First-principles data

As₁₆Te₃ (space group R3̄m)
functional: r²SCAN+rVV10, with independent particles
optical constant k of the film at 248 nm: 2.60
n (film, λ = 248 nm): 1.32

Cr₂O₄Si (space group Fddd)
functional: r²SCAN+U with the gap of HSE06, with independent particles
optical constant k of the film at 248 nm: 0.10
n (film, λ = 248 nm): 2.22

CuCr2O4 (space group I41/amd)
functional: r²SCAN+U with the gap of HSE06, with independent particles
optical constant k of the film at 248 nm: 0.33
n (film, λ = 248 nm): 2.42

AlCa₂NiO₅ (space group Ima2)
functional: r²SCAN, with independent particles
optical constant k of the film at 248 nm: 0.34
n (film, λ = 248 nm): 1.87

B2 CoFe
functional: r²SCAN, with independent particles
optical constant k of the film at 248 nm: 2.44
n (film, λ = 248 nm): 0.92

TeV₃ (space group Pm3̄n)
functional: r²SCAN, with independent particles
optical constant k of the film at 248 nm: 2.07
n (film, λ = 248 nm): 1.56

Heusler Co₂FeGe (space group Fm3̄m)
functional: r²SCAN, with independent particles
optical constant k of the film at 248 nm: 1.80
n (film, λ = 248 nm): 2.14

B20 CoSi (space group P213)
functional: r²SCAN, with independent particles
optical constant k of the film at 248 nm: 1.83
n (film, λ = 248 nm): 3.31

GaO₄Ru (space group P2₁/c)
functional: r²SCAN with the gap of HSE06, with independent particles
optical constant k of the film at 248 nm: 1.03
n (film, λ = 248 nm): 1.81

Ge2TeSe (space group R-3m)
functional: r²SCAN with the gap of HSE06, with independent particles
optical constant k of the film at 248 nm: 2.57
n (film, λ = 248 nm): 0.53

Hf₃N₄Sc (space group Pm3̄m)
functional: r²SCAN, with independent particles
optical constant k of the film at 248 nm: 0.69
n (film, λ = 248 nm): 2.55

FeO₄U (space group Pca2₁)
functional: r²SCAN+U with the gap of HSE06, with independent particles
optical constant k of the film at 248 nm: 0.96
n (film, λ = 248 nm): 2.37

Ag6ZnIn2 (space group P42/mnm)
functional: r²SCAN, with independent particles
optical constant k of the film at 248 nm: 1.67
n (film, λ = 248 nm): 0.95

InPd₂Zr₂ (space group P4/mbm)
functional: r²SCAN, with independent particles
optical constant k of the film at 248 nm: 2.41
n (film, λ = 248 nm): 2.23

BiMoAsO6 (space group C2)
functional: r²SCAN with the gap of HSE06, with independent particles
optical constant k of the film at 248 nm: 0.48
n (film, λ = 248 nm): 2.75

GdIrSi₃ (space group I4mm)
functional: r²SCAN, with independent particles
optical constant k of the film at 248 nm: 2.21
n (film, λ = 248 nm): 2.00

Ag₄Sc₅Si₆ (space group Immm)
functional: r²SCAN, with independent particles
optical constant k of the film at 248 nm: 2.20
n (film, λ = 248 nm): 1.90

AgAsSe (space group Pnma)
functional: r²SCAN+rVV10, with independent particles
optical constant k of the film at 248 nm: 1.56
n (film, λ = 248 nm): 1.88

CaMnO₃ (space group Pnma)
functional: r²SCAN+U+rVV10 with the gap of HSE06, with independent particles
optical constant k of the film at 248 nm: 1.66
n (film, λ = 248 nm): 2.40

AgPd₇ (space group Fm3̄m)
functional: r²SCAN, with independent particles
optical constant k of the film at 248 nm: 2.06
n (film, λ = 248 nm): 1.23

Cd₄SSe₃ (space group Pmn2₁)
functional: r²SCAN+rVV10 with the gap of HSE06, with independent particles
optical constant k of the film at 248 nm: 1.29
n (film, λ = 248 nm): 2.89

H₂IrSnSr (space group P6₃/mmc)
functional: r²SCAN, with independent particles
optical constant k of the film at 248 nm: 1.67
n (film, λ = 248 nm): 1.82

GaO₄V (space group C2/m)
functional: r²SCAN+U with the gap of HSE06, with independent particles
optical constant k of the film at 248 nm: 0.42
n (film, λ = 248 nm): 2.88

GaGd₃O (space group Pm3̄m)
functional: r²SCAN, with independent particles
optical constant k of the film at 248 nm: 1.91
n (film, λ = 248 nm): 1.68

CuIrMg₂O₆ (space group P2₁/c)
functional: r²SCAN, with independent particles
optical constant k of the film at 248 nm: 0.60
n (film, λ = 248 nm): 2.03

MgZr3Pd12 (space group P4/mmm)
functional: r²SCAN, with independent particles
optical constant k of the film at 248 nm: 2.66
n (film, λ = 248 nm): 1.52

Na25Bi3O18 (space group P-3)
functional: r²SCAN+rVV10 with the gap of HSE06, with independent particles
optical constant k of the film at 248 nm: 0.52
n (film, λ = 248 nm): 1.89

HgOTm (space group P4/nmm)
functional: r²SCAN, with independent particles
optical constant k of the film at 248 nm: 1.68
n (film, λ = 248 nm): 1.29